Simulation summary

| crystal | space group | functional | remark | alloy formation enthalpy from the P3m1 parent compounds Al3GaAs4 and Al3BAs4 [meV per atom] |
|---|---|---|---|---|
| Al6As8BGa | P3m1 | PBE+D3 | doubtful: it includes the strain energy of another functional's geometry | 9.672 |